Simulation summary

An O atom (neighbours Ga at 1.89 Å (which has 4 O), Ga at 1.96 Å (4 O), Ga at 2.01 Å (4 O); 1.77 Å from the defect) at an O vacancy (charge +2; the missing O was bonded to 2 Ga and 1 Zn; nearest metals Ga at 1.8 Å, Ga at 2.0 Å, Zn at 2.3 Å, Zn at 3.0 Å and Zn at 3.7 Å) in low-density a-InGaZnO₄ model with ρ = 5.24 g·cm⁻³ was studied in r2SCAN ΔSCF (remark: not checked against measurements; a learned potential made the glass; includes a lasting rearrangement of the glass; without the cell's charged background, about 0.2 eV higher per unit of positive charge), where its ΔE_B(O 1s) with respect to the pristine-film O average equals 0.69 eV.